First-principles data

LAK gives trigonal In₂AlP₂As in P3m1 ((0001) plane strained biaxially by +0.8%) a hole mass (harmonic mean over directions) of 0.264 m_e. DFT-LDA predicts that Zn2GeSiN4 in I-42m has a hole mass (harmonic mean over directions) of 1.173 m_e. r2SCAN+D3(BJ)-ATM gives triclinic C₁₂H₁₂N₂Te₂ in P1̄ (at 3 gigapascals) a hole mass (harmonic mean over directions) of 0.906 m_e. rVV10 predicts that triclinic C₆H₈N₁₀O₁₀ in P1̄ (at 1.5 gigapascals) (remark: doubtful) has a hole mass (harmonic mean over directions) of 2.636 m_e. rSCAN gives cubic AlN in Fm3̄m a hole mass (harmonic mean over directions) of 0.573 m_e. SCAN+rVV10 predicts that hexagonal ScIn₃C₃ in P6₃/mmc (constrained to the ScGa₃C₃ lattice) has a hole mass (harmonic mean over directions) of 0.273 m_e. TASK predicts that BN in Fmm2 (+3% shear strain between [100] and [010]) has a hole mass (harmonic mean over directions) of 1.018 m_e. DFT (PBEsol) gives orthorhombic ordered Mg₀.₂₅Cd₀.₇₅Se₀.₇₅Te₀.₂₅ in Amm2 (constrained to the MgZn₃Se₃Te lattice) (remark: doubtful: a control may not isolate what it is meant to, or may not be quite as described) a hole mass (harmonic mean over directions) of 0.263 m_e. DFT (PBEsol) gives monoclinic AlSiGe₂C₃N in Pm a hole mass (harmonic mean over directions) of 0.566 m_e. DFT (r2SCAN) predicts that orthorhombic Bi₂TeO₆ in Aea2 ((001) plane strained biaxially by +1.5%) has a hole mass (harmonic mean over directions) of 2.999 m_e, an energy relative to the unstrained cell of 3.775 meV/atom and a mean in-plane stress, positive in tension of 3.327 GPa. DFT (r2SCAN) gives triclinic AlPS₂Se₂ in P1 a hole mass (harmonic mean over directions) of 0.956 m_e, a shear modulus (Hill average) of 16.27 GPa, a Young's modulus (Hill average) of 39.88 GPa, a Poisson's ratio (Hill average) of 0.226 and a longitudinal speed of sound in a polycrystal of 3.837 km/s. DFT (r2SCAN) predicts that trigonal ordered Cd₀.₃₇₅Zn₀.₆₂₅S₀.₅Se₀.₅ in P3m1 (at 6 gigapascals) has a hole mass (harmonic mean over directions) of 0.442 m_e. TASK gives orthorhombic PbZn₂O₃ in Immm (at 2.5 gigapascals) (remark: doubtful) a hole mass (harmonic mean over directions) of 0.922 m_e. SCAN gives Sr2GeO4 in Ama2 a hole mass (harmonic mean over directions) of 1.077 m_e. DFT-LDA predicts that GaBN2 in P-4m2 (+1% uniaxial strain along [110]) (remark: doubtful: the result may have an error that comes from the set-up or the analysis) has a hole mass (harmonic mean over directions) of 0.577 m_e. EV93 predicts that hexagonal OsN₃O₃Br in P6₃mc (remark: doubtful) has a hole mass (harmonic mean over directions) of 3.499 m_e. DFT (r2SCAN) predicts that tetragonal CuIn₄AlTe₈ in P4̄2m has a hole mass (harmonic mean over directions) of 0.312 m_e. DFT-LDA gives orthorhombic CsNaPdSe₂ in Imm2 a hole mass (harmonic mean over directions) of 0.686 m_e. DFT (r2SCAN) gives tetragonal LiCa₄TaNb₂O₁₂ in I4/mmm (remark: doubtful) a hole mass (harmonic mean over directions) of 1.315 m_e. EV93 predicts that RuN3O3Br in P63mc (remark: doubtful) has a hole mass (harmonic mean over directions) of 2.593 m_e. DFT-LDA gives R-Nb₂O₅ in C2/m (+1.5% biaxial strain in (100), no Poisson relaxation) a hole mass (harmonic mean over directions) of 1.959 m_e. LAK predicts that ZrPtSSe3 in Pm has a hole mass (harmonic mean over directions) of 0.627 m_e. vdW-DF-cx predicts that monoclinic Bi₂YS₄Cl in C2/m has a hole mass (harmonic mean over directions) of 0.698 m_e. DFT (PBEsol) predicts that monoclinic Na₂ScBiSe₂S₂ in P2/m ((001) plane strained biaxially by +1%) has a hole mass (harmonic mean over directions) of 0.393 m_e, a median energy of the optical transitions of 4.043 eV, an energy relative to the unstrained cell of 1.361 meV/atom and a mean in-plane stress, positive in tension of 1.017 GPa. rVV10 predicts that monoclinic C₆H₂₂N₂O₆P₂ in P2₁/c (remark: doubtful) has a hole mass (harmonic mean over directions) of 5.916 m_e. SCAN predicts that orthorhombic Cs₂GeClBr₃ in Immm has a hole mass (harmonic mean over directions) of 0.212 m_e. DFT-LDA gives double perovskite Ba₂YSbO₆ (remark: doubtful) a hole mass (harmonic mean over directions) of 1.293 m_e. mTASK predicts that rhombohedral ordered In₀.₆Al₀.₄P₀.₈Sb₀.₂ in R3m has a hole mass (harmonic mean over directions) of 0.299 m_e. r2SCAN+D3(BJ) predicts that n-butane (C₄H₁₀) ((001) plane strained biaxially by -1.2%) (remark: doubtful) has a hole mass (harmonic mean over directions) of 3.227 m_e. DFT-LDA predicts that In6AlAs2P5 in Cm has a hole mass (harmonic mean over directions) of 0.094 m_e. DFT (PBEsol) gives monoclinic Fr₃YLu₂S₆ in C2/m (at 2 gigapascals) a hole mass (harmonic mean over directions) of 0.500 m_e. SCAN predicts that tetragonal Sr₄Sb₂O in I4mm has a hole mass (harmonic mean over directions) of 0.312 m_e.